DFT results

atomic Al adsorbed on Al/Ni-terminated NiAl(110) precovered with 12.8 Al per nm², 0.94 nm² cell
functional: rev-vdW-DF2
remark: this method missed its lab check on clean surfaces
formation energy with solid elemental Al as reference: 0.22 eV
E_ads − E_ads(clean surface), positive if weaker: 0.04 eV

Ti(CH2)(CH3)Cp2 adsorbed on N/Ti-terminated TiN(100)
functional: r2SCAN+rVV10//rev-vdW-DF2
remark: the same calculation in rev-vdW-DF2 missed its lab check
E_f [reference phases: Ti(s), CH₄(g), H₂(g)]: 12.34 eV

SiH₃ adsorbed at the Si-terminated (011) face of MnP-structured RhSi, with axes b < a < c
functional: optB88-vdW//rev-vdW-DF2
remark: the same calculation in rev-vdW-DF2 missed its lab check; some starts fell apart, so it may be short-lived
energy of formation from SiH₄(g) and H₂(g): -1.03 eV

N_O in amorphous In-Ga-Zn-O (In:Ga:Zn = 3:1:2), O site originally coordinated by three In at 2.07, 2.13 and 2.15 Å, Fermi level at the CBM, relative to ½N₂ and ½O₂
functional: HSE06 (relaxed in HSE06)
remark: a learned potential made the glass; not checked against measurements, and a related check on crystals missed; one site in one model; includes a lasting rearrangement of the glass
ΔE_f (charge +1): 5.17 eV

a-In-Ga-Zn-O (In:Ga:Zn = 10:1:1) containing an O_i defect, site forming a peroxide O–O dimer in charge state 0, first O bound to In (2.09, 2.24 Å), second to Zn (2.06 Å) and In (2.14 Å), Fermi energy at the conduction band edge, with respect to ½O₂
functional: HSE06
remark: a learned potential made the glass; not checked against measurements, and a related check on crystals missed; a single hole may be bound too weakly; one site in one model; a lower form of another sort isn't counted
ΔE_f (charge -1): 0.57 eV

a-In-Ga-Zn-O (In:Ga:Zn = 2:1:3) containing an F_i defect, fluoride site at q = -1, bond lengths F–Ga 1.86 Å and F–In 2.23 Å, E_F at the CBM, referenced to ½F₂
functional: r²SCAN
remark: a learned potential made the glass; not checked against measurements; one site in one model
ΔE_f (charge -1): -3.19 eV

H interstitial at SiO₂/4H-SiC interfaces on the two polar faces, 1.1 Å into the amorphous SiO2 from interface 2, the C face, (000-1), of 4H-SiC against SiO2, bonded to 1 O at charge +1, bonded to 1 O at charge -1, Fermi level at the VBM of 4H-SiC, against H2 molecules
functional: HSE06
remark: one site in one model; its depth differs with its charge; not checked against measurements
ΔE_f, charge state +1: -1.17 eV

RuO adsorbed on Ru(0001) already carrying 3.9 CO adsorbates per square nanometre, A = 1.02 nm²
functional: RPBE//rev-vdW-DF2
remark: the same calculation in rev-vdW-DF2 missed its lab check on clean surfaces
E_f [reference phases: Ru(s), H₂O(g), H₂(g)]: 1.86 eV
E_ads − E_ads(clean surface), positive if weaker: 0.66 eV